strained cells' levels (r2SCAN, without spin-orbit coupling) gives ZrCuSiAs-type LaZnAsO (temperature: 300, bands: hse06, carriers: electrons, doping: 19) an electrons' deformation potential of 3.3 eV.